Calculated properties

InGaZnO$_{4}$ (amorphous, low density, 5.53 g/cm³), O atom (bonded to 2 In and 1 Ga; 3.07 Å from the defect) at an O vacancy holding one H (charge +1; as H on metal; the missing O was bonded to 2 In and 1 Ga; nearest metals In at 2.1 Å, In at 2.2 Å, Ga at 2.9 Å, Zn at 3.8 Å and Zn at 4.1 Å) | r²SCAN (remark: not checked against measurements; a learned potential made the glass; without the cell's charged background, about 0.2 eV higher per unit of positive charge; with the core hole its sign may differ) | O 1s binding energy shift without final-state effects, relative to the O average in the defect-free film -0.06 eV | defect-induced initial-state shift in the O 1s binding energy of the same atom -0.15 eV